Calculated properties

bare Ru(0001), surface Ru atom (bonded to 9 Ru, and to Cl and Nb of the adsorbate; 0.1 Å above the adsorbate-free surface's top heavy atom; one of 2 alike) beside intact adsorbed NbCl5, coverage 0.99 per nm² by r2SCAN on r2SCAN+rVV10 geometries → net Bader charge of the ruthenium atom in the ground state 0.02 e, Bader charge on Ru in the core-hole state, including the charge of the hole -0.25 e